DFT results

With rev-vdW-DF2, we obtain for the neutral V_Ba defect (9-fold site) in Ba₈Pt₅ [Amm2] (cell size N_atoms = 26) an electronic density of states near the Fermi level (within about 0.4 eV) of 0.593 states/eV per atom.